Computed values

Within DFT-r2SCAN, an O atom (bonded to 2 In and 1 Ga; 3.42 Å from the defect) at an O vacancy (charge 0; the missing O was bonded to 1 In and 2 Ga; nearest metals Ga at 1.7 Å, In at 1.9 Å, Ga at 2.4 Å, In at 3.3 Å and Ga at 3.4 Å) in a-InGaZnO4 obtained at a quenching rate of 3 K ps⁻¹ (remark: not checked against measurements; a learned potential made the glass; with the core hole its sign may differ) is found to have an O 1s BE shift (initial state only) vs. mean O BE of the defect-free film of -0.31 eV and an O 1s BE shift (initial state only, same atom, defective minus pristine) of 0.00 eV.